First-principles data

Within r2SCAN+rVV10, the reaction O-[C3H9Si]* + AlCl3 → O-AlCl2* + [C3H9Si]Cl at a full inhibitor layer of (dimethylamino)trimethylsilane (bound by SiMe3(NMe2) + H* → SiC3H9* + C2H7N; 2.8 per nm²), less one molecule per cell, on amorphous SiO$_2$ with 4.1 OH/nm² (in-plane cell area 1.45 nm²) (remark: one patch of a glass that a learned potential made; the slab has a lower form) is found to have a Bader charge of the reacting O atom at the transition state of -1.67 e, a Bader charge of the reacting Si atom at the transition state of 2.88 e, a Bader charge of the reacting Al atom at the transition state of 2.54 e and a Bader charge of the reacting Cl atom at the transition state of -0.78 e.